Relaxed structures from a DFT study of an O vacancy near the interface of amorphous Al2O3 on monolayer MoS2

They can include metastable forms and reference structures, such as a clean host or a free molecule. Learned potentials proposed many of the starting structures, and made any amorphous part.

A reaction's end (Al60H10Mo16O93S32), relaxed in HSE06+D3(BJ):
211
Lattice="12.6898 0 0 0 10.9897 0 0 0 19.6064" pbc="T T T"
S 3.64 1.57 1.523
S 6.811 1.57 1.528
S 9.976 1.568 1.539
S 2.041 4.317 1.534
S 5.224 4.316 1.525
S 8.393 4.316 1.53
S 11.568 4.317 1.526
S 0.46 7.067 1.51
S 3.648 7.06 1.518
S 6.81 7.062 1.534
S 9.97 7.073 1.532
S 2.062 9.806 1.531
S 5.229 9.808 1.528
S 8.393 9.811 1.536
S 11.533 9.811 1.546
S 0.435 1.58 1.598
Mo 11.55 0.646 3.089
Mo 2.057 0.657 3.063
Mo 5.223 0.654 3.062
Mo 8.389 0.653 3.073
Mo 0.458 3.422 3.092
Mo 3.637 3.402 3.064
Mo 6.806 3.4 3.069
Mo 9.983 3.406 3.069
Mo 5.223 6.142 3.068
Mo 8.393 6.145 3.07
Mo 2.053 6.157 3.052
Mo 11.567 6.153 3.055
Mo 0.45 8.894 3.05
Mo 3.648 8.885 3.062
Mo 6.811 8.895 3.072
Mo 9.972 8.898 3.087
S 0.464 1.573 4.616
S 3.643 1.568 4.592
S 6.801 1.569 4.609
S 9.97 1.577 4.613
S 2.057 4.34 4.603
S 5.219 4.311 4.607
S 8.393 4.312 4.61
S 11.56 4.344 4.598
S 0.466 7.068 4.591
S 3.636 7.058 4.602
S 6.807 7.061 4.609
S 9.983 7.058 4.606
S 2.042 9.792 4.56
S 5.221 9.813 4.604
S 8.386 9.815 4.621
S 11.57 9.803 4.616
H 2.054 10.666 6.49
H 8.393 6.95 6.832
H 3.33 2.377 7.272
H 9.337 2.431 7.302
O 2.362 2.661 7.293
O 11.391 3.614 7.392
O 2.359 10.923 7.369
O 11.707 6.631 7.734
O 10.602 9.175 7.725
O 4.824 2.09 7.797
O 8.572 6.914 7.778
O 12.418 0.676 7.89
O 0.807 8.943 7.913
O 9.615 1.822 7.988
O 6.712 4.603 8.082
O 3.908 4.81 8.119
O 1.13 5.389 8.085
Al 1.449 1.337 8.152
Al 12.064 4.951 8.186
Al 10.281 7.583 8.247
Al 12.041 9.929 8.248
Al 11.48 2.176 8.34
Al 0.803 7.179 8.296
O 2.801 7.614 8.278
Al 5.314 3.652 8.443
Al 2.236 4.057 8.448
Al 2.641 9.42 8.377
O 4.661 9.967 8.373
O 5.675 7.176 8.573
Al 5.275 0.677 8.71
Al 7.174 6.116 8.689
Al 4.016 6.444 8.752
O 0.574 2.782 9.05
O 6.919 1.202 9.193
Al 5.613 8.789 9.316
Al 8.64 1.548 9.453
O 2.409 1.159 9.623
O 11.636 4.907 9.931
O 10.124 7.226 9.943
O 0.244 7.367 10.013
O 11.007 2.063 10.106
O 2.624 3.76 10.137
O 2.297 9.725 10.118
O 12.091 9.937 10.06
O 9.453 0.153 10.163
O 5.307 3.454 10.246
O 6.949 9.457 10.191
O 7.584 6.267 10.412
O 4.925 0.592 10.505
O 3.74 6.183 10.507
Al 1.556 2.387 10.611
O 8.116 2.685 10.723
Al 0.777 8.932 10.684
Al 11.553 6.474 10.829
O 4.727 8.622 10.812
Al 3.182 0.232 10.917
Al 11.3 0.36 10.853
Al 6.297 1.991 10.907
Al 11.667 3.475 10.928
Al 8.29 10.206 11.049
Al 3.996 4.448 11.091
O 0.279 0.943 11.368
Al 8.949 7.22 11.38
Al 3.489 7.64 11.54
Al 5.662 10.035 11.691
O 0.493 3.301 11.844
O 9.199 8.922 11.796
Al 6.822 5.708 11.904
O 7.105 0.267 11.978
O 1.787 8.051 11.954
O 2.626 1.654 12.136
Al 8.864 3.254 12.195
O 10.537 3.788 12.228
O 10.289 6.406 12.202
O 12.62 5.835 12.342
O 5.272 5.07 12.404
H 11.906 8.454 12.382
O 3.902 10.348 12.357
O 10.667 10.908 12.49
O 2.953 4.268 12.591
O 5.914 2.352 12.654
O 7.688 4.405 12.771
O 7.769 6.879 12.828
Al 0.804 1.551 12.926
O 6.19 9.122 13.144
Al 10.479 9.219 13.109
Al 1.066 4.424 13.15
Al 0.857 7.15 13.175
O 4.024 7.226 13.193
O 8.845 1.881 13.269
Al 11.018 5.261 13.352
Al 7.096 1.312 13.646
Al 3.255 2.706 13.609
Al 10.313 1.079 13.742
O 1.39 0.037 13.796
Al 6.099 3.855 13.788
Al 3.646 5.559 13.844
Al 3.122 10.839 13.795
O 11.998 1.572 14.046
O 1.796 5.856 13.981
O 1.504 2.845 14.14
Al 4.881 8.468 14.092
Al 8.125 5.833 14.218
H 0.92 8.268 14.306
O 12.241 4.356 14.406
O 9.235 8.917 14.386
O 4.35 3.869 14.532
O 9.641 4.884 14.472
O 3.78 1.262 14.59
Al 7.428 9.235 14.703
O 11.661 9.652 14.666
O 11.611 6.792 14.78
O 6.897 10.977 14.81
O 6.893 2.652 14.871
O 6.572 5.309 14.855
O 3.58 9.495 14.852
Al 0.182 10.873 15.048
O 9.815 0.398 15.235
Al 12.541 2.764 15.395
O 5.982 8.288 15.429
O 3.794 5.986 15.622
Al 12.497 8.26 15.648
O 8.468 6.626 15.843
Al 12.51 5.484 15.908
Al 10.177 6.91 16.014
Al 9.87 9.723 16
O 0.399 1.212 16.233
O 10.716 2.747 16.224
Al 9.789 4.247 16.155
O 0.997 9.604 16.218
Al 4.052 1.378 16.343
Al 4.24 4.402 16.375
Al 2.758 9.502 16.401
O 0.884 6.859 16.479
O 8.133 9.652 16.472
Al 6.928 2.765 16.638
O 0.561 3.986 16.601
Al 6.992 5.518 16.644
Al 6.99 0.039 16.656
Al 9.788 1.324 16.715
O 3.281 2.898 16.727
O 10.896 8.357 16.665
O 10.902 5.467 16.79
Al 2.626 6.588 16.817
O 5.679 1.326 16.905
O 8.22 4.134 16.884
O 2.948 0.146 17.103
O 5.793 4.105 17.058
Al 5.475 8.092 17.099
O 8.101 1.444 17.153
O 3.519 8.123 17.203
O 10.465 10.913 17.53
Al 1.294 0.665 17.625
Al 1.953 3.665 17.574
O 5.81 9.791 17.64
O 6.211 6.691 17.667
O 2.854 5.135 17.774
H 11.243 10.8 18.09
H 5.277 10.212 18.316
O 1.53 2.226 18.543
H 0.349 9.785 18.655
O 0.373 10.735 18.754
H 1.02 2.22 19.37
